Simulation summary

Crystal	Symmetry	Theory	Remark	Total energy with respect to the Pm configuration with 46% unlike-atom pairs [meV/atom]
orthorhombic Cd₄S₂TeSe	Amm2, #38	TPSS	doubtful: it includes the strain energy of another functional's geometry	12.05